First-principles data

r2SCAN+rVV10 run on bilayer of GaSe-type GaInS2 (S-Ga-In-S from the bottom) on GaSe-type GaInS2 (S-In-Ga-S from the bottom) in AbbA BaaB stacking, sites lettered from the bottom, anions in capitals (remark: not checked against measurements) finished: interlayer separation measured between the facing planes of atoms = 3.155 angstrom, interlayer shear phonon frequency with the layers treated as rigid = 15.4 cm^-1, ω_LBM (rigid layers) = 28.9 cm^-1
LDA run on AbC AbC-stacked PtSSe/SnS2 heterobilayer with PtSSe on top, ordered S-Pt-Se from the bottom, sites lettered from the bottom, anions in capitals, strained to a common lattice (remark: not checked against measurements) finished: interlayer separation measured between the facing planes of atoms = 2.466 angstrom, electrostatic potential step Δφ across the slab (vacuum above minus below) = 478.4 mV, interlayer shear phonon frequency with the layers treated as rigid = 29.6 cm^-1, ω_LBM (rigid layers) = 31.5 cm^-1
r2SCAN+rVV10 run on bilayer of GaSe-type GaInS2 (S-In-Ga-S from the bottom) on PtSe2 in AbC AbbA stacking, sites lettered from the bottom, anions in capitals, strained to a common lattice (remark: not checked against measurements) finished: interlayer separation measured between the facing planes of atoms = 3.062 angstrom, electrostatic potential step Δφ across the slab (vacuum above minus below) = 505.9 mV, interlayer shear phonon frequency with the layers treated as rigid = 14.6 cm^-1, ω_LBM (rigid layers) = 24.0 cm^-1, areal density of electrons transferred from the bottom to the top layer = -2.49 ×10¹² cm⁻²
optB86b-vdW run on two-layer slab of CdI2-type ZnBr2 stacked parallel as AbC AbC, sites lettered from the bottom, anions in capitals (remark: not checked against measurements; sensitive to the choice of valence shells) finished: interlayer separation measured between the facing planes of atoms = 3.245 angstrom
r2SCAN+rVV10 run on antiparallel bilayer of WGe2N4 in AbBcBbA BaAcAaB stacking, sites lettered from the bottom, anions in capitals finished: interlayer separation measured between the facing planes of atoms = 2.761 angstrom, interlayer shear phonon frequency with the layers treated as rigid = 20.5 cm^-1, ω_LBM (rigid layers) = 28.4 cm^-1
optB86b-vdW run on ZrS2 monolayer on a polar CuBiP2S6 monolayer, √3×√3 on 1×1 cells, rotated by 30°, the polar layer strained to fit, the polar layer's dipole towards ZrS2, which lies on its side with the Cu (remark: not checked against measurements) finished: interlayer separation measured between the facing planes of atoms = 2.990 angstrom, electrostatic potential offset of the upper vacuum from the lower vacuum = 0.245 V
LDA run on PtSSe-GaS heterobilayer in AbbA BcA stacking with PtSSe uppermost, its S atoms at the interface, Pt in the middle and Se outermost, sites lettered from the bottom, anions in capitals, strained to a common lattice (remark: not checked against measurements) finished: interlayer separation measured between the facing planes of atoms = 2.763 angstrom, electrostatic potential step Δφ across the slab (vacuum above minus below) = 369.6 mV, interlayer shear phonon frequency with the layers treated as rigid = 21.4 cm^-1, ω_LBM (rigid layers) = 30.3 cm^-1
rev-vdW-DF2 run on bilayer of GaSe-type GaInS2 (S-In-Ga-S from the bottom) on ZrS2 in AbC AccA stacking, sites lettered from the bottom, anions in capitals, strained to a common lattice (remark: not checked against measurements) finished: interlayer separation measured between the facing planes of atoms = 2.966 angstrom, electrostatic potential step Δφ across the slab (vacuum above minus below) = 371.1 mV, interlayer shear phonon frequency with the layers treated as rigid = 17.2 cm^-1, ω_LBM (rigid layers) = 35.4 cm^-1